Computed values

Formula & Space group & measured & Method & Remark & Result \\
\hline
monoclinic Sr$_{7}$Al$_{12}$ZrO$_{24}$Se$_{2}$ & Cm & - & r²SCAN & - & largest local moment 0.78 Bohr magnetons; volume magnetization μ$_{0M}$ 0.00 T; energetic preference for ferromagnetism over the lowest-lying alternative ordering -2 meV per magnetic atom \\
Mn3Pd5 & Cmmm & ordered moment 4.2 μB (orthorhombic, powder, for Mn, one of two inequivalent Mn sites, neutron diffraction) & r²SCAN & - & largest local moment 4.16 Bohr magnetons; volume magnetization μ$_{0M}$ 0.42 T; abs(P(E$_{F}$)) 4 %; energetic preference for ferromagnetism over the lowest-lying alternative ordering -82 meV per magnetic atom \\
La7InAl7ZrO24 & Cm & - & r²SCANh & - & largest local moment 0.35 Bohr magnetons; volume magnetization μ$_{0M}$ 0.00 T; energetic preference for ferromagnetism over the lowest-lying alternative ordering -1 meV per magnetic atom \\
tetragonal MnCoSn$_{4}$ & I422 & - & r²SCAN & - & largest local moment 3.29 Bohr magnetons; volume magnetization μ$_{0M}$ 0.00 T; abs(P(E$_{F}$)) 0.00 %; energetic preference for ferromagnetism over the lowest-lying alternative ordering -55 meV per magnetic atom \\
triclinic Cs$_{8}$FeAu$_{8}$I$_{16}$Br$_{7}$ & P1 & - & r²SCAN+rVV10 & - & largest local moment 3.37 Bohr magnetons; volume magnetization μ$_{0M}$ 0.03 T; abs(P(E$_{F}$)) 5 %; energetic preference for ferromagnetism over the lowest-lying alternative ordering 11 meV per magnetic atom \\
MnRhBi3 & Cmmm & - & r²SCAN+rVV10 & - & largest local moment 4.21 Bohr magnetons; volume magnetization μ$_{0M}$ 0.00 T; abs(P(E$_{F}$)) 0.00 %; energetic preference for ferromagnetism over the lowest-lying alternative ordering -25 meV per magnetic atom \\
CrW7(P2O7)8 & P-1 & - & r²SCAN+U & the magnetic order is undecided & largest local moment 2.41 Bohr magnetons; volume magnetization μ$_{0M}$ 0.04 T; energetic preference for ferromagnetism over the lowest-lying alternative ordering 0.0 meV per magnetic atom \\
rhombohedral Ag$_{8}$Ga$_{7}$CrO$_{16}$ & R$\bar{3}$m & - & HSE06 & - & largest local moment 2.48 Bohr magnetons; volume magnetization μ$_{0M}$ 0.00 T; energetic preference for ferromagnetism over the lowest-lying alternative ordering -2 meV per magnetic atom \\
monoclinic Co$_{2}$Ir & Cm & - & r²SCAN & - & largest local moment 2.08 Bohr magnetons; volume magnetization μ$_{0M}$ 1.38 T; abs(P(E$_{F}$)) 46 %; energetic preference for ferromagnetism over the lowest-lying alternative ordering 70 meV per magnetic atom \\
LaCuO3 & Pnma & - & r²SCAN+U & - & largest local moment 0.80 Bohr magnetons; volume magnetization μ$_{0M}$ 0.00 T; energetic preference for ferromagnetism over the lowest-lying alternative ordering -184.8 meV per magnetic atom \\
monoclinic LiCa$_{4}$Ni & C2/c & - & r²SCAN+rVV10 & the magnetic order is undecided & largest local moment 0.23 Bohr magnetons; volume magnetization μ$_{0M}$ 0.01 T; abs(P(E$_{F}$)) 2 %; energetic preference for ferromagnetism over the lowest-lying alternative ordering 0.0 meV per magnetic atom \\
monoclinic La$_{18}$Mn$_{8}$AlSb$_{36}$ & C2 & - & r²SCAN & the magnetic order is undecided & largest local moment 4.09 Bohr magnetons; volume magnetization μ$_{0M}$ 0.05 T; abs(P(E$_{F}$)) 29 % \\
Lu2Co3Al & R-3m & - & r²SCAN & the magnetic order is undecided & largest local moment 1.61 Bohr magnetons; volume magnetization μ$_{0M}$ 0.48 T; abs(P(E$_{F}$)) 28 %; energetic preference for ferromagnetism over the lowest-lying alternative ordering 2 meV per magnetic atom \\
rhombohedral Y$_{2}$FeAl$_{3}$ & R$\bar{3}$m & - & r²SCAN & - & largest local moment 2.82 Bohr magnetons; volume magnetization μ$_{0M}$ 0.26 T; abs(P(E$_{F}$)) 3 %; energetic preference for ferromagnetism over the lowest-lying alternative ordering 4 meV per magnetic atom \\
rhombohedral Ca$_{3}$Ni$_{8}$Pt & R$\bar{3}$m & - & r²SCAN & the magnetic order is undecided & largest local moment 0.53 Bohr magnetons; volume magnetization μ$_{0M}$ 0.21 T; abs(P(E$_{F}$)) 52 %; energetic preference for ferromagnetism over the lowest-lying alternative ordering 1 meV per magnetic atom \\
monoclinic Hf$_{2}$Cr$_{2}$C$_{3}$ & C2/m & - & r²SCAN+rVV10 & - & largest local moment 1.19 Bohr magnetons; volume magnetization μ$_{0M}$ 0.00 T; abs(P(E$_{F}$)) 0.00 %; energetic preference for ferromagnetism over the lowest-lying alternative ordering -24 meV per magnetic atom \\
monoclinic YCoW$_{2}$O$_{8}$ & P2 & - & r²SCAN+U & the magnetic order is undecided & largest local moment 2.57 Bohr magnetons; volume magnetization μ$_{0M}$ 0.00 T; energetic preference for ferromagnetism over the lowest-lying alternative ordering -44 meV per magnetic atom \\
perovskite samarium manganite & - & - & r²SCAN & 4f moments left out & largest local moment 3.24 Bohr magnetons; volume magnetization μ$_{0M}$ 0.00 T; energetic preference for ferromagnetism over the lowest-lying alternative ordering -6 meV per magnetic atom \\
tetragonal RbCuMnTe$_{2}$ & I$\bar{4}$m2 & - & r²SCAN+rVV10 & - & largest local moment 4.16 Bohr magnetons; volume magnetization μ$_{0M}$ 0.00 T; energetic preference for ferromagnetism over the lowest-lying alternative ordering -125 meV per magnetic atom \\
triclinic Mn$_{16}$FeCr$_{7}$O$_{32}$ & P$\bar{1}$ & - & HSE06 & the magnetic order is undecided & largest local moment 4.03 Bohr magnetons; volume magnetization μ$_{0M}$ 0.34 T; energetic preference for ferromagnetism over the lowest-lying alternative ordering -54 meV per magnetic atom \\
orthorhombic Y$_{3}$Mg$_{2}$Cu$_{3}$ & Cmcm & - & r²SCAN & the magnetic order is undecided & largest local moment 0.09 Bohr magnetons; volume magnetization μ$_{0M}$ 0.03 T; abs(P(E$_{F}$)) 7 % \\
triclinic Sr$_{13}$Ir$_{2}$ & P$\bar{1}$ & - & r²SCAN & the magnetic order is undecided & largest local moment 0.05 Bohr magnetons; volume magnetization μ$_{0M}$ 0.02 T; abs(P(E$_{F}$)) 6 % \\
La4AuSi5O18 & P1 & - & r²SCAN & the magnetic order is undecided & largest local moment 0.70 Bohr magnetons; volume magnetization μ$_{0M}$ 0.03 T; energetic preference for ferromagnetism over the lowest-lying alternative ordering 0.0 meV per magnetic atom \\
cubic NiMn$_{2}$S$_{4}$ & Fd$\bar{3}$m & - & r²SCAN & - & largest local moment 3.57 Bohr magnetons; volume magnetization μ$_{0M}$ 0.59 T; abs(P(E$_{F}$)) 100 %; energetic preference for ferromagnetism over the lowest-lying alternative ordering 67 meV per magnetic atom \\